First-principles data

Compound & System & Method & Remark & Result \\
\hline
Pca2_1 ZrO$_{2}$ (011) slab in vacuum (8 cation layers) & spontaneous polarization along c, positive termination takes up 2 OH⁻ and negative termination 2 H⁺, both per 38 Å² & HSE06 on r2SCAN+rVV10 geometries & this method missed its lab check; sensitive to the arrangement of H; the k-mesh can miss a band edge & ionisation potential from the bulk valence band maximum at the positively polarised face 6.49 eV; ionization energy (IE) from the bulk VBM at the face with negative polarization charge 5.87 eV \\
a free-standing (001) film of 6 cation layers cut from monoclinic (P21/c) Hf0.5Zr0.5O2 & Hf and Zr in alternate planes, with 1 HF taken up on each face per 27 Å² cell & r2SCAN+rVV10 & the same calculation in HSE06 missed its lab check; sensitive to the arrangement of H; the k-mesh can miss a band edge & ionization energy from the bulk VBM at the surface with the higher vacuum level 7.88 eV; ionization energy from the bulk VBM at the surface with the lower vacuum level 7.77 eV \\
m-HfO$_{2}$ (100) slab in vacuum (P21/c, 2 cation layers) & nothing adsorbed on either face & HSE06 on r2SCAN+rVV10 geometries & this method missed its lab check; the k-mesh can miss a band edge & IP (bulk VBM, average of both sides) 8.45 eV \\